First-principles data

According to r2SCAN, Ba2 F6 O1 Ru1 in Cc has an E<sub>nonpolar</sub> − E<sub>polar</sub> of 190 meV per atom.
At the r2SCAN level, B4 Ga3 La1 O12 in R32 shows a specific isochoric heat capacity c<sub>v</sub> at T = 298 K of 0.536 J/(g K).
According to HSE06, Ca2 O6 Ta1 W1 in P2<sub>1</sub>/c has an ε<sub>∞</sub> of 5.56, a refractive index of 2.36, a n<sub>max</sub> − n<sub>min</sub> of 0.117, a R (below E<sub>g</sub>) of 0.163 and an electronic polarizability α<sub>e</sub> of 17.7 Å³ per formula unit.
According to r2SCAN, Ba1 Mo2 O11 Se2 in Cmc2<sub>1</sub> (remark: signs depend on the cell's orientation) has a piezoelectric charge coefficient d15 of 7.8 pC/N, a piezoelectric charge coefficient d24 of -10.7 pC/N, a piezoelectric charge coefficient d31 of -0.1 pC/N, a piezoelectric charge coefficient d32 of -3.9 pC/N and a piezoelectric charge coefficient d33 of 0.0 pC/N.